DFT results

MoNb2Be7N10 (Cm, no. 8)
functional: r2SCAN
crystallographic density D_x: 4.35 g/cm^3
E_coh: 5.66 eV per atom